Computed values

crystal & case & functional & remark & molar activation entropy from infinitely separated reactants along the singlet reaction path at 1 bar and 298 K [J/(mol K)] & zero-point energy correction to the activation enthalpy from separated reactants (singlet pathway) [kJ/mol] \\
\hline
gas-phase reaction HF + cyclo[NHSiH2NHSiH2] → NH2SiH2NHSiH2F & second reactant: a molecular model of a silazane ring of two Si; surface modeled: silicon nitride & ωB97X-D3(BJ) & a structure keeps a stray imaginary mode & -136.2 & 3.7 \\